First-principles data

At the r²SCAN level, interstitial Cl in W (Pm-3n) (most stable site, Cl next to 5 W) shows a closest Cl-W contact of 2.20 Å and a distance from Cl to the nearest ideal W lattice site of 1.79 Å.